Calculated properties

An O atom (bonded to H and C, and to Ga of the surface; donating an H bond to O) of intact adsorbed MeOH on clean β-Ga2O3(010) slab (areal coverage of 0.73 per square nanometer) was studied in r2SCAN on r2SCAN+rVV10 geometries (remark: the surface is metastable, as it has a lower form), where its O Bader charge (ground state) equals -1.23 e, its Bader charge of O with the core hole (hole charge included) equals -0.74 e and its number of electrons gained by the adsorbate on core-hole formation from Bader analysis, which overestimates the charge transfer equals 0.24.
The copper interstitial in ordered Mg0.5Zn0.5O (#26) (ordered phase of the alloy) was studied in r2SCAN with HSE06 band edges + a hydrogenic model with r2SCAN's band mass (remark: a lower state may be missing; less sure for a partly filled d or f shell; the host's gap may be too narrow), where its (1+/0) defect level above the top of the valence band equals 3.78 eV and its donor ionization energy (1+/0) equals 0.08 eV.
Within r2SCAN meta-GGA, the Mn-O pair (Mn on Cu's site and interstitial O) in CuAl2 (#140) (θ-type cell of 96 sites, r = 5.69 Å, zero common host neighbours, 4 Al around O) is found to have a change in relaxation volume upon pair formation of 0.2 Å3, a maximum displacement d_max of the host atoms of 0.23 Å, a partial charge on manganese from Bader analysis of -1.89 e, a shortest Mn-Cu interatomic distance of 2.41 Å, an off-centre shift of manganese relative to its lattice site of 0.03 Å and a partial charge on oxygen from Bader analysis of -1.83 e.
Within rev-vdW-DF2, the band of the Hf-N stretch of NH2 bonded to Hf and N (mixed with the symmetric Hf-N stretch of NH2 bonded to Hf and Si; one mode per cell) at the reacting site after the step N-HfCl3* + N2H4 → N-HfCl2(NHNH2)* + HCl (earlier: HfCl4 binds at N-H and loses Cl as HCl) on (0001) face of beta-Si3N4 carrying 6.0 NH2 sites and 6.0 NH sites per nm² (slab model with a cell area of 1.5 nm²) (remark: such values missed their lab check in r2SCAN+rVV10; the product may have lower forms; less sure, as it couples to atoms that were held) is found to have a harmonic frequency of 313 cm^-1.
Within G0W0@ωB97X-D3(BJ)//ωB97X-D3(BJ), gaseous Nb(NtBu)F2 (name: (tert-butylimido)difluoroniobium) (remark: not checked against measurements) is found to have a vertical ionization energy from occupied level 1 (counted from the HOMO, degenerate levels as one) of 8.2 eV, a vertical ionization energy from occupied level 2 (counted from the HOMO, degenerate levels as one) of 9.7 eV, a vertical ionization energy from occupied level 3 (counted from the HOMO, degenerate levels as one) of 10.2 eV, a vertical ionization energy from occupied level 4 (counted from the HOMO, degenerate levels as one) of 12.5 eV, a vertical ionization energy from occupied level 5 (counted from the HOMO, degenerate levels as one) of 12.6 eV and a vertical ionization energy from occupied level 6 (counted from the HOMO, degenerate levels as one) of 13.3 eV.
a bilayer of PtSSe (S-Pt-Se from the bottom) on PtSSe (Se-Pt-S from the bottom) in AcB CaB stacking (stacking listed bottom to top, anions in uppercase) was studied in HSE06-D3(BJ) on r2SCAN+rVV10 geometries (remark: not checked against measurements), where its electrostatic potential jump from the vacuum below to the vacuum above equals -96.1 mV.
thermal ALD of HfSi from the precursor HfI4 with Si2Cl6 as second and H2 as third reactant on Si-terminated HfSi(210) (axes b < c < a) (doses: 10 Pa for 2 s then 100 Pa for 10 s then 100 Pa for 10 s, with 5 s purges) was studied in a mean-field microkinetic model on r2SCAN+rVV10//rev-vdW-DF2 (worse than guessing on published processes) (remark: this model missed its lab check; some by-products' volatility is assumed; no growth of HfSi; that may be false, as this functional puts deposition too far uphill; not yet steady), where its net GPC (Hf, 200 °C) equals 0.00 atoms/nm², its net GPC (Si, 200 °C) equals 0.00 atoms/nm², its net GPC (Hf, 300 °C) equals 0.0051 atoms/nm² and its net GPC (Si, 300 °C) equals 0.012 atoms/nm².
A complex of the oxygen vacancy and an aluminum-on-lanthanum substitution in hexagonal La2O3 (#164) (charge +1, spin 1/2, on the O site with 6 La at a mean 2.73 Å, about Cs symmetry, nucleus: La with 7 O at 2.32 to 2.73 Å, 7.43 Å from the atom with the most spin, mean of 2 alike) was studied in DD-PBE0 on HSE06 geometries (remark: the isotropic part lacks core polarization), where its isotropic hyperfine constant a_iso of ¹³⁹La equals 11.2 MHz and its lanthanum-139 axial hyperfine parameter b (with A∥ = a + 2b) equals 0.18 MHz.
Within LAK on r2SCAN geometries, a Ga atom (bonded to 4 O; 3.19 Å from the defect) at an O vacancy holding one H (charge -1; as H on metal; the missing O was bonded to 2 In, 1 Ga and 1 Zn; nearest metals Ga at 1.9 Å, Zn at 2.1 Å, In at 2.2 Å, In at 2.4 Å and In at 3.6 Å) in a-In–Ga–Zn–O with cation ratio In:Ga:Zn = 3:2:1 (remark: such values missed their lab check; a learned potential made the glass; it may ionize in a larger cell; metals trap two of the electrons, and in HSE06 such forms are almost never as stable as charge +1; the sign means little, as η is near 1) is found to have a ⁷¹Ga quadrupolar coupling constant C_Q of 5.8 MHz.
Hf substituting for Si close to the interface of SiO2 with the polar 4H-SiC surfaces (2.5 Å into the amorphous SiO2 from interface 2, the C face, (000-1), of 4H-SiC against SiO2, at a site bonded to 1 C + 3 O) was studied in HSE06 hybrid DFT (remark: one site in one model; one charge is only metastable; includes a wider rearrangement of the stack; its rebonding leaves an atom further out short of a bond; this method missed its lab check), where its vertical charge transition level (charge +2 to +1) above the valence-band maximum of 4H-SiC equals 0.45 eV, its lattice relaxation energy following the vertical +2 → +1 transition equals 0.48 eV and its mass-weighted distortion ΔQ (+2/+1) equals 1.9 amu^½ Å.
Within DD-PBE0 on HSE06 geometries, a complex of a vanadium-on-silicon substitution and a chlorine-on-carbon substitution in 4H-SiC (4H polytype, charge 0, spin 1, on the quasi-cubic site of C and the quasi-cubic site of Si, about Cs symmetry, nucleus: Cl with 2 Si at 2.23 to 2.24 Å and 1 V at 2.35 Å, part of the defect, 2.35 Å from the atom with the most spin) is found to have a ³⁵Cl quadrupole coupling constant of 20.3 MHz and a net unpaired spin inside the atomic Voronoi polyhedron of 0.037 electrons.
The reaction HCl(g) → HCl(surface, split or whole) on adatom–rest-atom Si(111)(2×2) dosed from the pristine state to 5.9 adsorbed HCl per nm² (in-plane supercell area: 1.53 nm2) was studied in HSE06//r2SCAN+rVV10 (remark: r2SCAN+rVV10 missed its lab check on metals; a rebuilt layer, which a real surface needn't reach), where its average reaction energy from zero to this coverage equals -2.16 eV and its mean ΔE_rxn from 3.9 nm⁻² up to this coverage equals -1.30 eV.
Within binary-encounter-Bethe (BEB) theory on G0W0 levels//ωB97X-D3(BJ), gaseous Ru(acac)2(CO) (name: bis(acetylacetonato)(carbonyl)ruthenium) (remark: not checked against measurements) is found to have a ⟨σ_ion v⟩ for Maxwellian electrons at kT_e = 2 eV of 1.6e-15 m³/s, a ⟨σ_ion v⟩ for Maxwellian electrons at kT_e = 3 eV of 1e-14 m³/s, a ⟨σ_ion v⟩ for Maxwellian electrons at kT_e = 5 eV of 5.8e-14 m³/s and a ⟨σ_ion v⟩ for Maxwellian electrons at kT_e = 10 eV of 2.9e-13 m³/s.
a single Al adatom on Ag(100) was studied in r2SCAN+rVV10, where its nearest-neighbor Ag distance at the lowest-energy site equals 2.57 Å, its perpendicular height over the clean surface's highest atom, in the most favorable site equals 1.51 Å, its q_Bader at the most stable adsorption site equals 0.93 e and its adatom local spin magnetic moment, magnitude, by Hirshfeld analysis at the energetically most favourable site equals 0.00 μB.
a short-circuited Rh(111)/Hf0.5Zr0.5O2(111)/Rh(111) capacitor with the film in the ferroelectric Pca2_1 phase (6 cation planes thick, ordered alloy, fcc Rh strained to fit the film, abrupt single-domain model, polarization counted from cubic fluorite, with 1/2 N added for each outermost cation at its top interface, polarized away from the top interface) was studied in PBEsol on r2SCAN+rVV10 geometries (remark: not checked against measurements), where its normal component of the electric field within the film (negative if directed against the polarisation) equals -2.9 MV/cm.
a monolayer of SnTe isostructural with SnS (at -1% biaxial strain, in a form that is relaxed from a start with the two planes slid opposite ways, and the metals close together between the chalcogens, on the polar form's lattice) was studied in GGA-PBEsol (remark: not checked against measurements; it has no polar well), where its E − E_polar equals 235.42 meV per 4-atom cell.
anatase TiO2 with 1 Nd for Ti and 1 interstitial H in 16 formula units (lowest arrangement found, stress-free, space group Pm) was studied in r2SCAN+rVV10 (remark: not checked against measurements; 4f levels left out), where its O contribution to the valence band maximum equals 0.96 and its Ti-projected weight of the conduction band edge equals 0.96.
The band of the O-H stretch of hydrogen-bonded OH bonded to Si (one mode per cell) at the reacting site before the step Zn-O-H* + HfCl4 → Zn-O-HfCl3* + HCl (earlier: ZnMe2 binds at O-H and loses Me as CH4, then H2O replaces the grafted group's Me with OH, releasing CH4) on hydroxylated α-cristobalite SiO2(101) (single silanols, 4.9 OH/nm²) (slab model with a cell area of 1.6 nm²) was studied in GGA-PBEsol (remark: not checked against measurements), where its IR band intensity per simulation cell (electric field along the surface normal) equals 370 km/mol.
Within harmonic transition-state theory on rev-vdW-DF2, the reaction TiCpCl3* → TiCl3* + (Cp)* on Al-terminated Al3Ti(110) precovered with 5.0 C2H5 per nm² (periodic surface cell of 1.4 square nanometres) (remark: this method missed its lab check on clean surfaces' barriers; the program warned about an electronic state; the layer rearranges into a higher form than its reference, and a lower one may exist; a lower path, on which other bonds change too, may exist; may be too fast, as any rise to the separated fragments isn't counted) is found to have a log10 of the forward rate coefficient in s⁻¹ at 200 °C of -25.6, a log10 of the forward rate coefficient in s⁻¹ at 300 °C of -18.8, a log10 of the forward rate coefficient in s⁻¹ at 400 °C of -13.9 and a log10 of the reactive sticking coefficient at 300 °C, neglecting site blocking by the layer of -32.4.
Within r2SCAN meta-GGA, the polar Pca2₁ phase of HfO2 with 3.12 cat.% Sc and 3.12 cat.% V (zero stress, single Hf30ScVO64 SQS cell, homogeneous polarization switching with polar and spacer layers interchanged) (remark: the same calculation in r2SCAN+rVV10 missed its lab check; another path to the same state is lower; real films switch at far lower fields) is found to have an intrinsic coercive field from the maximum slope of the switching path, forward of 15.0 MV/cm and an intrinsic switching field from the maximum slope of the energy path, backward of 15.3 MV/cm.
Within RPBE//rev-vdW-DF2, the reaction Zr(cyclo[CCHCHCHCH])* → Zr* + cyclo[CCHCHCHCH]* on Al-terminated D023-ZrAl3(110) (remark: this method puts whole depositions too far uphill) is found to have a reaction energy at infinite separation of the adsorbed species of 1.57 eV.
a vacuum-separated HfO2 (001) slab containing 6 cation planes and constructed from the antipolar orthorhombic structure (space group Pbca) (bare slab, Y-doped in the central layers, 2 Hf replaced and 1 O removed per 52 Å² cell, indexed to a 10.0 × 5.2 × 5.0 Å cell) was studied in r2SCAN on r2SCAN+rVV10 geometries (remark: not checked against measurements; includes a rearrangement of a face), where its E_sol vs. Y2O3 (bixbyite, consumed) and HfO2 (monoclinic, released) equals 0.384 eV per Y and its magnitude of the doping-induced change in the vacuum-level step equals 1.18 eV.
Within a mean-field microkinetic model on optB88-vdW//rev-vdW-DF2 (worse than guessing on published processes), thermal ALD of NiSi on Ni/Si-terminated NiSi(111) from Ni(EtCp)2, then SiH4, then H2 (doses: 10 Pa for 2 s then 100 Pa for 10 s then 100 Pa for 10 s, with 5 s purges) (remark: this model missed its lab check; growth from the precursor alone may be false; the model has no sink for the precursor's carbon, so any that stays limits growth; unlimited, CVD-like growth from an endless supply of gas, off the film's composition, with solid C favoured; the amount may depend on the film's assumed reach) is found to have a net GPC (Ni, 300 °C) of 46 atoms/nm², a net GPC (Si, 300 °C) of 92 atoms/nm², a net GPC (Ni, 400 °C) of 72 atoms/nm² and a net GPC (Si, 400 °C) of 140 atoms/nm².
Within r2SCAN meta-GGA, a single C atom inserted into amorphous Ta4N5 (single cell, most stable site, neighbours Ta 2.11, 2.18, 2.22, 2.24, 2.26 Å, no ZPE) (remark: not checked against measurements; a cell of the glass isn't fully settled; a most stable site has a host atom moved to another place, and a lower one may have been missed; a learned potential made the glass) is found to have a solution energy per solute atom at the energetically preferred site, with respect to diamond of -0.57 eV.